Calculated properties

We ran TASK on r2SCAN geometries on GaSb:In (F-43m, N_In = 5.5×10²⁰ cm⁻³, 3.12% of Ga sites) (periodically arranged neutral impurities, cell dimensions from r2SCAN+rVV10 for the undoped crystal, no spin-orbit interaction) (remark: not checked against measurements) and found that its number of itinerant carriers in the host bands per dopant is 0.00.

When a freestanding 0.79-nm-thick (0001)-oriented thin film of Co (cobalt metal) (P6₃/mmc) (4 layers of atoms, upper face decorated with ordered nitrogen adatoms at an areal density of 9.6 nm⁻²) is calculated with DFT (PBEsol) (remark: this method missed its lab check on elements' work functions), the average work function of the top and bottom surfaces is 5.63 eV.

When a surface O atom (bonded to H and Si, and to B of the adsorbate; level with the adsorbate-free surface's top heavy atom) beside intact adsorbed BF3 on Si0.5Ge0.5(100), with OH on each dimer's Si and H on its Ge, on alternate sides of the row (coverage 0.82 per nm²) is calculated with r2SCAN ΔSCF on r2SCAN+rVV10 geometries (remark: its lab check passed, but had no case like this; one random arrangement of the alloy), the O 1s BE (vs. E_vac of the adsorbate-free surface, one-point calibration to experiment) is 538.54 eV.

When a C atom (bonded to O and 2 C) of intact adsorbed hexafluoroacetylacetone (enol) on clean (110)-oriented In₀.₅Ga₀.₅As surface (coverage 0.69 × 10¹⁴ cm⁻²) is calculated with HSE06 ΔSCF on r2SCAN+rVV10 geometries (remark: not checked against measurements; the alloy is an ordered stand-in; less sure, as electrons probably drifted into a level that the hole pulls down), the XPS chemical shift of C 1s referenced to C bound to O and 2 C in gaseous Hhfac, with bond lengths to heavy atoms of 1.23, 1.43 and 1.54 Å is -3.64 eV.

When a single Sb adatom at a close-packed step on vicinal V(110) is calculated with transition-state theory on PBEsol (remark: the same calculation in r2SCAN+rVV10 missed its lab check on barriers), the interlayer mass-transport rate per path, hopping mechanism, downward, at 25 °C is 1.3e-07 s⁻¹, the interlayer mass-transport rate per path, hopping mechanism, downward, at 100 °C is 0.00096 s⁻¹, the interlayer mass-transport rate per path, hopping mechanism, downward, at 250 °C is 24 s⁻¹ and the interlayer mass-transport rate per path, hopping mechanism, downward, at 400 °C is 6600 s⁻¹.

We ran optB88-vdW//rev-vdW-DF2 on the elementary step Mo(acac)3* → Mo(CH₃C(O)CC(CH₃)O)(acac)2* + H* on Mo(110) with 6.8 NH nm⁻² preadsorbed (1.75 nm² cell, acac: acetylacetonate) (remark: the same calculation in rev-vdW-DF2 missed its lab check on clean surfaces' barriers) and found that its activation energy (E_a) relative to the adsorbed reactant state is 0.52 eV, its apparent activation energy relative to the gas-phase reactant is -3.59 eV and its change in apparent activation energy relative to the clean surface, both measured from the gas phase is 2.27 eV.

When interstitial O in the subsurface of Sc-terminated ScSi(010) (axes c < a < b, the most weakly bound atom of an adsorbed layer of 10.3 O atoms/nm² (6 per cell), with the others left on the surface, most stable site 2.15 to 4.3 Å deep) is calculated with r2SCAN+rVV10 on rescaled rev-vdW-DF2 geometries (remark: the same calculation in rev-vdW-DF2 missed its lab check on pure metals; a whole plane shifted sideways, so it may depend on the slab's size; reference state: metastable, as a structure with a displaced host atom lies lower), the E − E(O on surface) is 0.49 eV.

When the gas-phase dissociative ionization e⁻ + YH(NMe2)2 → Y(NMe2)2⁺ + H + 2 e⁻ is calculated with B2GP-PLYP-D3(BJ)//ωB97X-D3(BJ) (remark: not checked against measurements), the thermochemical reaction threshold ΔE(0 K) is 8.13 eV.

When a surface Ta atom (bonded to 10 Ta, and to F of the adsorbate; level with the adsorbate-free surface's top heavy atom; one of 4 alike) beside reacted MoF6 (split into F4Mo (on Ta) and 2 × F (on Ta)) on bare Ta(110) slab (coverage 0.81 × 10¹⁴ cm⁻²) is calculated with RPBE ΔSCF on r2SCAN+rVV10 geometries (remark: its lab check passed, but had no case like this; other products may be lower), the Ta 4f7/2 core-level binding energy relative to E_F (calibrated against one experimental peak) is 22.07 eV and the ΔBE(Ta 4f7/2) vs. the substrate peak is 0.50 eV.

When a Ga atom (with a share of the trapped electrons; neighbours O at 1.94, 1.94, 1.95 and 2.22 Å; nearest metal Ga at 2.42 Å; 1.72 Å from the defect) at an O vacancy (charge 0; the missing O was bonded to 3 Ga; nearest metals Ga at 1.2 Å, Ga at 1.7 Å, Ga at 3.0 Å, Zn at 3.1 Å and Ga at 3.5 Å) in amorphous In-Ga-Zn-O (In:Ga:Zn = 1:4:1) is calculated with DFT (r2SCAN) (remark: a learned potential made the glass), the excess s-electron population in the atomic sphere over that of the same atom in the absence of the defect is 0.11.

When He diffusing interstitially in cassiterite (tin(IV) oxide) (path: the lowest for long-range travel along one line, charge 0) is calculated with DFT (PBEsol) (remark: not checked against measurements), the ΔP_min, lowest principal value of the transition-state elastic dipole tensor less the orientational average of the ground-state one (P > 0 for expansion) is 0.3 eV, the middle eigenvalue of ΔP = P_saddle − ⟨P_ground state⟩, with ⟨ ⟩ the average over orientations (positive for lattice expansion) is 0.9 eV and the largest eigenvalue of ΔP_ij = P_ij(saddle) − ⟨P_ij(ground state)⟩ averaged over orientations (positive for lattice expansion) is 0.9 eV.

When the band of the wag of H bonded to Ru and Si (mixed with the symmetric Ru-Si stretch of SiH bonded to three Ru; the lower in wavenumber of 2 such; one mode per cell) at the reacting site before the step Cl* + SiH3* → SiH3Cl (earlier: SiH3Cl dissociates at its bond to Cl) on bare ruthenium (0001) substrate (cell area 1.0 nm²) is calculated with r2SCAN+rVV10 (remark: not checked against measurements), the out-of-plane IR intensity per cell is 1.0 km/mol.

When a surface C atom (bonded to 3 Si, and to C of the adsorbate; level with the adsorbate-free surface's top heavy atom) beside intact adsorbed pyridine on clean 4H-SiC (112̄0) (coverage 0.93 × 10¹⁴ cm⁻²) is calculated with PBEsol ΔSCF on r2SCAN+rVV10 geometries, the C 1s BE (vs. E_vac of the adsorbate-free surface, one-point calibration to experiment) is 288.68 eV and the ΔBE(C 1s) vs. the substrate peak is 0.58 eV.

When Ge on Si's site near the interface of SiO2 on Si0.75Ge0.25(110) strained to Si (0.6 Å into the amorphous SiO2 from interface 1, at a site bonded to 4 O) is calculated with TASK (remark: one site in one model; shallow levels aren't counted), the stable charge from the valence band maximum to the conduction band minimum of Si₀.₇₅Ge₀.₂₅ is 0.00 e.

We ran hybrid DFT (HSE06) on a Mn-on-Ga substitution next to a Mg-on-Ga substitution (Mn_Ga–Mg_Ga) in wurtzite gallium mononitride (charge 0, spin 3/2, about Cs symmetry, nucleus: Ga with 4 N at 1.94 to 1.98 Å, 3.17 Å from the atom with the most spin, mean of 2 alike) and found that its C_Q(⁶⁹Ga) is 8.96 MHz, its asymmetry parameter of the electric-field-gradient (EFG) tensor is 0.27, its local spin population from Voronoi analysis is 0.005 electrons, its s-orbital spin population in the atom's PAW sphere is 0.002 electrons and its PAW-sphere p spin population of the atom is 0.002 electrons.

We ran TASK on r2SCAN+rVV10 geometries on a shorted capacitor of wurtzite Al0.86Sc0.14N (0001) between W-ended WN(0001) electrodes (8 cation planes thick, ordered alloy with zigzag chains of the rarer cation, NiAs-type WN strained to fit the film, abrupt single-domain model) (remark: the same calculation in HSE06 missed its lab check) and found that its electron Schottky barrier height with polarization pointing away from the interface is 1.70 eV, its Φ_n (P pointing toward the interface) is 2.50 eV, its Φ_p (P pointing away from the interface) is 2.88 eV and its hole Schottky barrier height with polarization pointing toward the interface is 2.07 eV.

When a surface Ir atom (bonded to 9 Ir, and to In of the adsorbate; level with the adsorbate-free surface's top heavy atom) beside intact adsorbed InCl3 on bare Ir(111) (coverage 0.98 per nm²) is calculated with r2SCAN on r2SCAN+rVV10 geometries (remark: at best metastable, as a reacted form is lower), the ground-state partial charge on Ir from Bader analysis is -0.28 e and the q_Bader(Ir) with the core hole (hole charge included) is -0.43 e.

We ran DD-PBE0 on HSE06 geometries on an Y-on-La substitution next to a Hf-on-La substitution (Y_La–Hf_La) in hexagonal lanthanum sesquioxide (P3̄m1) (charge 0, spin 1/2, about C1 symmetry, nucleus: O with 1 Y at 2.22 Å and 3 La at 2.34 to 2.38 Å, 4.45 Å from the atom with the most spin, mean of 2 alike) and found that its Fermi contact hyperfine coupling a_iso of ¹⁷O is -3.05 MHz, its anisotropic ¹⁷O hyperfine coupling constant b (A∥ = a + 2b) is -3.80 MHz, its electric quadrupole interaction constant eQV_zz/h of O-17 is 0.69 MHz and its local spin population from Voronoi analysis is 0.065 electrons.

When the O vacancy next to an Y-on-Zr substitution (V_O–Y_Zr) in zircon-type ZrSiO₄ (charge 0, spin 1/2, about Cs symmetry, nucleus: O with 1 Si at 1.62 Å, 1 Zr at 2.12 Å and 1 Y at 2.34 Å, 3.53 Å from the atom with the most spin, mean of 2 alike) is calculated with DD-PBE0 on HSE06 geometries (remark: this charge is never the stable one), the Fermi contact hyperfine coupling a_iso of ¹⁷O is -4.03 MHz, the anisotropic ¹⁷O hyperfine coupling constant b (A∥ = a + 2b) is -1.78 MHz, the electric quadrupole interaction constant eQV_zz/h of O-17 is -3.19 MHz and the local spin population from Voronoi analysis is 0.018 electrons.

When an O atom (bonded to 3 Ga; 2.72 Å from the defect) at an O vacancy holding two H (charge +2; as one H on metal and a hydroxyl; the missing O was bonded to 3 Ga; nearest metals Ga at 1.9 Å, Ga at 1.9 Å, Ga at 3.1 Å, Ga at 3.8 Å and Ga at 3.9 Å) in a-InGaO (In:Ga = 1:5) is calculated with DFT (r2SCAN) (remark: such values missed their lab check; a learned potential made the glass), the ¹⁷O QCC (C_Q) is 5.95 MHz and the EFG tensor asymmetry is 0.46.

When the prereaction complex for the ligand exchange TiHCl₃(g) + BH₃(g) → TiH₂Cl₂(g) + BH₂Cl(g) (2S+1 = 1) is calculated with ωB97X-D3(BJ), the ΔS(298 K, 1 bar) relative to separated reactants is -159.8 J/(mol K), the r(Ti–B) for the extra bond linking the two reactants is 2.11 Å, the Ti–B Mayer BO (additional inter-reactant bond) is 0.70, the r(Ti–H) for the extra bond linking the two reactants is 1.94 Å, the Ti–H Mayer BO (additional inter-reactant bond) is 0.28 and the r(H–B) for the extra bond linking the two reactants is 1.25 Å.

We ran RPBE ΔSCF on r2SCAN+rVV10 geometries on a P atom (in C4H10O2P; bonded to 2 O and C, and to W of the surface) of reacted BuPO3H2 (split into C4H10O2P (on W) and OH (on W)) on bare W(110) slab (coverage 0.67 × 10¹⁴ cm⁻²) (remark: its lab check passed, but had no case like this; other products may be lower) and found that its P 2p3/2 core-level binding energy relative to E_F (calibrated against one experimental peak) is 131.75 eV.

When H₂ adsorbed on an aluminum-terminated Al₃Ti(110) slab precovered with 8.6 iodine atoms per nm² (surface cell area 1.4 nm²) is calculated with rev-vdW-DF2 (remark: the surface itself rearranges; the layer rearranges into a lower form than its reference; the layer has a lower arrangement that the search missed; the search may have missed a lower arrangement of the layer; may include a further rebuilding of the surface), the net atoms-in-molecules (AIM) charge of the adsorbate is -0.01 e, the adsorbate-induced work function change is 0.00 eV and the largest harmonic frequency of the adsorbed species is 4270 cm^-1.

When the band of the Mo-N stretch of N bonded to Mo and Si (mixed with the Si-N stretch of N bonded to Mo and Si; twist of NH2 bonded to two Si; one mode per cell) at the reacting site after the step N-H* + MoF6 → N-MoF5* + HF on β-Si3N4(0001) with 6.0 NH2 and 6.0 NH per nm² (1.5 nm² cell) is calculated with rev-vdW-DF2 (remark: such values missed their lab check in r2SCAN+rVV10; other bonds also changed, which the equation doesn't show; the product may have lower forms), the ω_harm is 1069 cm^-1.

When model 3 of an O vacancy near the interface of SiO₂ on polar 4H-SiC faces (a-SiO₂, 1.1 Å from interface 1 with the Si-terminated (0001) face of 4H-SiC, 2-Si-bonded site) is calculated with hybrid DFT (HSE06) (remark: one site in one model; this method missed its lab check), the +2/0 trap level above the valence band edge of 4H-SiC is 0.66 eV, the +2/0 transition level below the CBM of 4H-SiC is 2.48 eV, the (+2/0) charge transition level above the a-SiO₂ VBM is 3.21 eV and the E_c − E(+2/0), amorphous SiO₂ is 4.26 eV.

When the etch reaction InF3(s) + iPrOH(g) → InF2(OiPr)(g) + HF(g) of bulk InF₃ crystal (R-3c) is calculated with ωB97M-V//r2SCAN+rVV10 (remark: only r2SCAN+rVV10 has a lab check's verdict), the total reaction energy per atom removed is 3.68 eV.

When the Y vacancy (V_Y) in C-type yttrium sesquioxide (Y site in a shell of 6 O, mean radius 2.28 Å, charge states -2 and -3 with net moments of 1 μB and 0 μB respectively) is calculated with hybrid DFT (HSE06) (remark: one charge is never the lowest (negative U); such values missed their lab check), the relaxation energy in charge state -2, from the equilibrium geometry of charge state -3 is 0.96 eV, the HR factor, q = -2, starting at the q = -3 geometry is 25, the effective harmonic phonon energy of the q = -2 potential energy curve in the -2/-3 configuration coordinate diagram is 33 meV, the relaxation energy in charge state -3, from the equilibrium geometry of charge state -2 is 1.34 eV, the HR factor, q = -3, starting at the q = -2 geometry is 32 and the effective harmonic phonon energy of the q = -3 potential energy curve in the -2/-3 configuration coordinate diagram is 37 meV.

We ran r2SCAN-D4/SMD//B3LYP-D4 on the breaking of the Si–N bond of SiF₂-NH by a water molecule with the aid of H₃PO₄ in aqueous medium (silicon nitride modeled as the ring cluster SiF₂NH(SiH₂NH)₂) (extra explicit waters: 3, etchant: 1 M, mechanism: associative) (remark: this method missed its lab check) and found that its Gibbs free energy of the reactant complex relative to the separated reactants at 25 °C is 24.9 kJ mol⁻¹, its relative Gibbs energy of intermediate 1 (adduct, 25 °C, separated reactants = 0) is 25.3 kJ mol⁻¹, its G_rel of the 2nd TS (H transfer, 25 °C, reference: reactants at infinite separation) is 25.8 kJ mol⁻¹, its ΔG of the second intermediate vs. separated reactants (adduct, 25 °C) is 7.3 kJ mol⁻¹, its TS3 free energy referenced to the free reactants (Si-O bond making, 25 °C) is 36.1 kJ mol⁻¹ and its Gibbs energy ΔG at 25 °C of the third intermediate (an adduct) referenced to infinitely separated reactants is 3.1 kJ mol⁻¹.

When B-substituted 3C-SiC (F-43m, 1.56% of the Si sublattice, dopant concentration 7.6×10²⁰ cm⁻³) (neutral dopants arranged periodically, fixed undoped r2SCAN cell, without spin-orbit interaction) is calculated with HSE06 on r2SCAN geometries (remark: this method missed its lab check), the optical effective mass of the undoped host at the same hole concentration in the rigid-band approximation is 0.665 mₑ and the unscreened free-carrier plasma energy from rigid emptying of the undoped host's valence bands to the same hole concentration is 1.25 eV.

We ran r2SCAN+rVV10 on the etch step CH2F2(g) → CH2F (on 1 O) + F (on 1 Ge) (CH2F2 breaking its C-F bond) on bare (110) surface of rutile GeO₂ (1.07 nm² surface cell) (remark: sensitive to the slab's thickness; charges from the smooth valence density) and found that its overall Bader (AIM) charge on the atoms of gas-phase origin at the TS geometry is 0.01 e and its sum of the Bader charges of the atoms from the gas phase (products adsorbed) is -0.10 e.

We ran DFT (r2SCAN) on a Be-on-Al substitution (Be_Al) in alpha-aluminum(III) oxide (charge 0, C1 but nearly C3 symmetry, atom: the defect's Be, with 3 O as neighbours) (remark: a nearby empty level may soften the modes too much) and found that its ω_E (stiffest axis, all other atoms clamped) is 765 cm^-1, its single-atom vibrational frequency along the axis of intermediate stiffness with all other atoms frozen is 731 cm^-1 and its lowest vibrational wavenumber from the single-atom partial Hessian (all other atoms frozen) is 381 cm^-1.

We ran binary-encounter-Bethe (BEB) theory on Hartree-Fock orbitals with an ωB97M-V threshold on gaseous TeMe(OtBu) (name: (tert-butoxo)(methyl)tellurium) (remark: not checked against measurements) and found that its Maxwellian EII rate coefficient at kT_e = 2 eV is 9.3e-16 m³/s, its Maxwellian EII rate coefficient at kT_e = 3 eV is 5.5e-15 m³/s, its Maxwellian EII rate coefficient at kT_e = 5 eV is 3e-14 m³/s and its Maxwellian EII rate coefficient at kT_e = 10 eV is 1.4e-13 m³/s.